First-principles data

We ran PBE+D3(BJ) on Co3Ni2Ge2Si3 (No. 65) and found that its lattice constant a is 3.853 Å, its lattice constant b is 22.64 Å, its lattice constant c is 2.734 Å, its density is 7.293 g/cm³ and its mean distance to the nearest neighbour is 2.348 Å.

We ran DFT (PBEsol) on Hf2Ti3N5 (C2/m) and found that its lattice constant a is 10.15 Å, its lattice constant b is 3.072 Å, its lattice constant c is 7.516 Å, its density is 9.289 g/cm³, its mean distance to the nearest neighbour is 2.128 Å and its β of the conventional cell is 119.5 °.

When InBSb2 (No. 160) is calculated with DFT (PBE), the lattice constant a is 4.154 Å, the lattice constant c is 21.51 Å, the density is 5.721 g/cm³ and the mean distance to the nearest neighbour is 2.455 Å.

We ran DFT (PBEsol) on LaSi2TaO8 (No. 119) and found that its lattice constant a is 6.866 Å, its lattice constant c is 5.977 Å, its density is 5.940 g/cm³ and its mean distance to the nearest neighbour is 1.743 Å.

We ran DFT (PBEsol) on SnPtCo2O4 (No. 12) and found that its lattice constant a is 12.46 Å, its lattice constant b is 2.899 Å, its lattice constant c is 4.826 Å, its density is 9.525 g/cm³, its mean distance to the nearest neighbour is 1.945 Å and its β of the conventional cell is 97.65 °.

We ran rev-vdW-DF2 on PbSiC2 (No. 25) (at a pressure of 2 GPa) and found that its lattice constant a is 2.674 Å, its lattice constant b is 3.119 Å, its lattice constant c is 7.306 Å, its density is 7.068 g/cm³, its mean distance to the nearest neighbour is 1.896 Å and its shortest distance from C to its first shell of neighbours is 1.502 Å.

Experimentally, unstrained LaFeO3 (perovskite, Pnma) has a density of 6.631 g/cm³ (from unit-cell volume). When rhombohedral lanthanum ferrite (No. 167) (ε_biax = -1.5% in the (0001) plane) is calculated with DFT (PBE), the lattice constant a is 5.538 Å, the lattice constant c is 13.64 Å, the density is 6.676 g/cm³, the mean distance to the nearest neighbour is 2.076 Å, the shortest distance from La to its first shell of neighbours is 2.378 Å and the longest distance from La to its first shell of neighbours is 2.378 Å.

In the lab, YSi (Cmcm) shows a = 4.25 Å (on the paper's own axes) and a density of 4.54 g/cm³ (BCr type). We ran DFT (PBE) on CrB-type YSi (Cmcm) and found that its lattice constant a is 4.280 Å, its lattice constant b is 10.56 Å, its lattice constant c is 3.837 Å, its density is 4.481 g/cm³, its mean distance to the nearest neighbour is 2.728 Å and its shortest distance from Y to another atom is 2.954 Å.

When ordered Ta0.5Nb0.5N (No. 6) is calculated with DFT (PBE), the lattice constant a is 5.912 Å, the lattice constant b is 2.891 Å, the lattice constant c is 7.822 Å, the density is 11.45 g/cm³, the mean distance to the nearest neighbour is 2.228 Å and the β of the conventional cell is 100.9 °.

We ran DFT (PBE) on La5MnPb3 (P63/mcm) and found that its lattice constant a is 9.802 Å and its lattice constant c is 7.017 Å.

When BST50 (BaSrTi2O6) (No. 99) (ε_biax = -1.5% in the (001) plane) is calculated with DFT (PBEsol), the lattice constant a is 3.870 Å, the lattice constant c is 8.104 Å, the density is 5.701 g/cm³, the mean distance to the nearest neighbour is 2.053 Å, the shortest distance from Sr to its first shell of neighbours is 2.658 Å and the longest distance from Sr to its first shell of neighbours is 2.847 Å.

We ran PBE+D3(BJ) on Sn2S3Se (Cm) (+1.5% biaxial strain in the (100) plane) and found that its lattice constant a is 13.26 Å, its lattice constant b is 3.772 Å, its lattice constant c is 6.518 Å, its density is 4.819 g/cm³, its mean distance to the nearest neighbour is 2.621 Å and its shortest distance from Se to its first shell of neighbours is 2.709 Å.

As measured, AgI (P63mc) has a = 4.58, c = 7.49 Å (wurtzite, 93 K) and a density of 5.67 g/cm³ (β, wurtzite). We ran DFT (PBEsol) on iodargyrite (silver iodide) and found that its lattice constant a is 4.559 Å, its lattice constant c is 7.449 Å, its density is 5.815 g/cm³, its mean distance to the nearest neighbour is 2.792 Å and its shortest distance from Ag to another atom is 2.792 Å.

When Lu3Fe6Ni2Tl (No. 194) is calculated with DFT (PBE), the lattice constant a is 5.015 Å and the lattice constant c is 17.33 Å.

We ran DFT (PBE) on Sm6Co2Sn (No. 71) and found that its lattice constant a is 9.543 Å, its lattice constant b is 9.925 Å and its lattice constant c is 10.19 Å.

When ordered Ga0.5Al0.5N (No. 156) (ε_biax = -1% in the (0001) plane) is calculated with DFT (PBE), the lattice constant a is 3.141 Å, the lattice constant c is 20.65 Å, the density is 4.696 g/cm³, the mean distance to the nearest neighbour is 1.917 Å, the shortest distance from Ga to its first shell of neighbours is 1.935 Å and the longest distance from Ga to its first shell of neighbours is 1.983 Å.